Mo5W3 (No. 123) (same cell size and shape as W3Cr5) was studied in MACE-MPA-0 (machine-learned potential) (remark: without LO-TO splitting), where its maximum zone-center phonon frequency (no LO-TO splitting) equals 341 cm-1.